DFT results

Crystal	Symmetry	System	Theory	Remark	ΔE_f [eV/atom]
Sr₃Au₂Zn₂As₄	#164	-	DFT-HSE06	doubtful: it includes the strain energy of another functional's geometry	-0.90
In4AlNSb4	R3m	-	DFT-PBEsol	-	0.06
MnBeSe₂	#122	-	BEEF-vdW	not the ground state	-0.61
Mg₂SnGeO₄	#8	-	DFT-PBEsol	-	-1.79
Cu₂I₄BrCl	#6	-	DFT-r2SCAN	-	-0.38
CaIrAu	Imma	-	BLYP	-	-0.63
Pt₂NiIrAl₆	#156	-	optB88-vdW	doubtful: it includes the strain energy of another functional's geometry	-0.89
KCaSn₂O₆	#65	-	DFT-PBEsol	-	-1.83
Mg₄CuO₅	#71	-	DFT-PBEsol	-	-2.34
La₂NiSe₄	#69	-	DFT-HSE06	-	-1.72
Hg2ZnTe3	P-3m1	-	DFT-PBEsol	-	-0.10
NaLiTlPO₄	#82	-	DFT (LDA)	doubtful: it includes the strain energy of another functional's geometry	-2.19
Pb2HgSn3S6	C2/m	-	DFT-r2SCAN	-	-0.45
Ga₃AlSbAs₃	#156	-	DFT-PBEsol	-	-0.26
LaNi₂Al₂	#129	-	DFT-r2SCAN	-	-0.54
Sn₂SiSe₃S	#8	ordering with Cm symmetry, 33% of pairs unlike	DFT-PBEsol	-	-0.40